First-principles data

## amorphous InGaZnO₄ generated with a cooling rate of 270 K/ps, O atom (bonded to 1 In and 2 Ga; 2.28 Å from the defect) at an O vacancy holding two H (charge +2; as one H on metal and a hydroxyl; the missing O was bonded to 1 In, 1 Ga and 2 Zn; nearest metals Ga at 1.8 Å, In at 2.1 Å, Zn at 2.4 Å, Zn at 2.5 Å and In at 3.5 Å)
r²SCAN results
remark: not checked against measurements; a learned potential made the glass; without the cell's charged background, about 0.2 eV higher per unit of positive charge; with the core hole its sign may differ
initial-state oxygen 1s core-electron binding energy minus its mean value in the film without defects: -0.22 eV
O 1s binding energy shift in the initial-state approximation, relative to the same atom without the defect: 0.14 eV

## indium–lead neutral-atom pair in isolation, lead projectile, indium target at rest, energies in the laboratory system, classical scattering by the repulsive branch of the lowest state identified
scalar-relativistic r2SCAN results
remark: not checked against measurements
stopping cross section due to elastic nuclear collisions at 280 eV: 757 eV Å²
stopping cross section due to elastic nuclear collisions at 841 eV: 1510 eV Å²
stopping cross section due to elastic nuclear collisions at 2805 eV: 2910 eV Å²
stopping cross section due to elastic nuclear collisions at 8414 eV: 4900 eV Å²